scandium antimonide (Sc5Sb2) [Cmcm] | r2SCAN+rVV10 | theoretical density 4.79 g cm⁻³ | signed distance to the hull of all other phases (positive above) 22 meV atom⁻¹ | crystal binding energy relative to isolated atoms 4.57 eV atom⁻¹ | density of states at the Fermi energy 0.89 per eV per atom
Al2GeO5 [Pnnm], interstitial Se | r2SCAN | E_bind (single Se interstitial) -3.15 eV | partial atomic volume of a single added Se atom 4.0 Å³ | Δμ_tot of the cell upon incorporation of a single Se atom 2 μB